| Compound | Symmetry | System | Functional | Remark | Result |
|---|---|---|---|---|---|
| Y$_{3}$Sc$_{3}$In$_{2}$N$_{8}$ | #10 | - | optB88-vdW | - | hole mass (harmonic mean over directions) 0.421 m_e |
| CaMgBi | - | thin film exposing the (100) face, ~9 Å thick, indexed on the ordered crystal's axes, outermost Ca replaced by La | DFT-r2SCAN | - | calculated band gap 0.00 eV |
| HgZnTe2 | P1 | - | PBEsol+D3(BJ) | - | calculated gap between filled and empty levels 0.187 eV |
| CoAsO$_{4}$ | #74 | (110) slab, 10.0 Å slab | PET-OMat-S (machine-learned potential) | - | surface energy 0.73 J/m2 |
| Ag$_{15}$HgAl$_{8}$ | #12 | - | r²SCAN+D4 | - | density of states within about 0.4 eV of the Fermi level 0.239 states/eV per atom |
| ScAl2 | P63/mmc | (10-10) surface, 9.2 Å film | PET-MAD-S 1.6 (machine-learned potential) | - | surface energy 1.42 J/m2 |
| Y$_{7}$LuAsP$_{3}$Te$_{4}$ | #5 | pair arrangement: intermediate | DFT-PBEsol | - | density of states within about 0.4 eV of the Fermi level 0.345 states/eV per atom; interaction energy of the pair (negative for attraction) -0.009 eV |
| YTiGe | #139 | (100) slab, 8.0 Å slab | DFT (LDA) | - | density of states within about 0.2 eV of the Fermi level 1.606 states/eV per atom; largest spin moment on one atom 0.000 μB |
| V$_{4}$Rh$_{4}$Co | #139 | - | MACE-MPA-0 (machine-learned potential) | - | shear modulus (Hill average) 66.45 GPa; Young's modulus (Hill average) 179.2 GPa; elastic constant C11 247.9 GPa; elastic constant C12 177.1 GPa; elastic constant C13 167.7 GPa; elastic constant C33 250.7 GPa |
| SrLaAgSe$_{3}$ | #12 | neutral missing La atom (VLa), supercell of 36 atoms | DFT-PBEsol | - | mean outward shift of the defect site's first shell of neighbours 0.110 Å; largest shift of a host atom 0.715 Å |
| PdGeTe | P213 | neutral Pd-on-Te antisite, 24-atom cell, from the pure elements | DFT (LDA) | doubtful: it includes the strain energy of another functional's geometry | formation energy 1.92 eV |
| CaMnF$_{6}$ | #225 | Ga incorporated on the Mn sublattice (GaMn), 1/4 substitution | PBEsol+SOC | doubtful: the moment doesn't fit the electron count, so bands are partly filled on this k-mesh | net spin moment of the cell 8.701 μB; largest spin moment on one atom 2.495 μB; largest orbital moment on one atom, in size 0.081 μB |